1. CuBe<sub>4</sub> in I4/m: r²SCAN DOS at E<sub>F</sub> 0.159 per eV per atom
2. NdCrSe3 in Pnma: r²SCAN (remark: 4f moments left out) magnetization M 0.00 μB/atom